[TPSSh] Cl7 Fe1 W1 (space group P1, No. 1): max. atomic spin moment ms = 3.524 Bohr magnetons
[r²SCAN] Cu1 Ni1 O2 (space group C2/m, No. 12), 120° spin spiral: max. atomic spin moment ms = 1.554 Bohr magnetons, energy relative to the FM-initialized state = 50.70 meV per Ni atom
[r²SCAN] CaCoF5 (space group C2/m), -2% biaxial strain in the (001) plane: max. atomic spin moment ms = 3.215 Bohr magnetons, elastic strain energy = 10.15 meV per atom, avg. in-plane stress (+ = tension) = -5.163 GPa
[r2SCAN-L] Br3 Cr1 H4 N1 (space group P6₃, No. 173): max. atomic spin moment ms = 3.721 Bohr magnetons
[r²SCAN] Cr1 O8 Rb1 Te2 (space group P3̄, No. 147): max. atomic spin moment ms = 2.808 Bohr magnetons
[DD-RSH-CAM] Ca2MnBr6 (space group R-3): max. atomic spin moment ms = 4.681 Bohr magnetons
[LDA] AuCrS2 (space group P2/c) (remark: not the ground state): max. atomic spin moment ms = 2.752 Bohr magnetons
[sX-LDA] Ag1 Co4 Mn1 Se8 (space group F4̄3m, No. 216): max. atomic spin moment ms = 4.553 Bohr magnetons
[SCAN] SrCrO2 (space group P4/mmm): max. atomic spin moment ms = 3.091 Bohr magnetons
[HSE12s] Cu1 Ir1 O4 (space group Cmmm, No. 65): max. atomic spin moment ms = 0.861 Bohr magnetons
[GGA-PBEsol] Co1 In2 Sc3 (space group P4/mmm, No. 123), under 10 GPa (remark: doubtful): max. atomic spin moment ms = 0.509 Bohr magnetons
[HSE06] Li1 Mn1 N1 (space group Pmn2₁, No. 31), at the lattice parameters of LiFeN: max. atomic spin moment ms = 1.240 Bohr magnetons